| compound | system | method | remark | reaction free energy (25 °C, 1 bar of each gas) [eV] | reaction free energy (400 °C, 1 bar of each gas) [eV] | reaction free energy (900 °C, 1 bar of each gas) [eV] |
|---|---|---|---|---|---|---|
| amorphous InGaZnO4 | reaction Zn-O + H2S → Zn-SH + H-O of one molecule with one Zn-O bond, at one 2.01 Å bond picked as typical, with the attacked Zn bonded to 4 O, and the leaving O to 2 Zn and 2 In at angles of 107°, 118° and 127° to the bond | r2SCAN+rVV10 | this method missed its lab check on reaction energies; a learned potential made the glass; other bonds change too; the search is unsure in glasses with a metal; the molecule falls apart with no barrier | 2.54 | 3.21 | 4.04 |